DFT results

| crystal | symmetry | method | enthalpy of mixing ΔH_mix from the P-6m2 end members Ta2Rh2GaAl and Ta2Ru2GaAl [meV atom⁻¹] |
|---|---|---|---|
| orthorhombic Ta2RuRhGaAl | Amm2, orthorhombic | SevenNet-l3i5 (machine-learned potential) | -20.12 |